* perovskite SrTiO3 with 1 Ba for Sr in 4 formula units, (110) film at -2% biaxial strain, space group Pmm2, pseudocubic axes a ≤ b: PBEsol on r²SCAN+rVV10 geometries (remark: not checked against measurements; for one orientation of the dopants; its symmetry isn't settled) average a-axis dynamical effective charge of barium 2.78 e, mean barium dynamical effective charge along the b axis 2.78 e, mean cc component of the Born effective charge tensor of Ba 2.74 e, average a-axis dynamical effective charge of strontium 2.58 e, mean strontium dynamical effective charge along the b axis 2.58 e, mean cc component of the Born effective charge tensor of Sr 2.57 e
* Ba-alloyed SrTiO3 perovskite with 3 Ba on the Sr sublattice per 4 formula units, lowest arrangement found, (111) film at +2% biaxial strain, space group Pm, pseudocubic axes a ≤ b ≤ c: PBEsol on r²SCAN+rVV10 geometries (remark: not checked against measurements; for one orientation of the dopants) average a-axis dynamical effective charge of barium 2.77 e, mean barium dynamical effective charge along the b axis 2.78 e, mean cc component of the Born effective charge tensor of Ba 2.78 e, average a-axis dynamical effective charge of strontium 2.61 e, mean strontium dynamical effective charge along the b axis 2.61 e, mean cc component of the Born effective charge tensor of Sr 2.61 e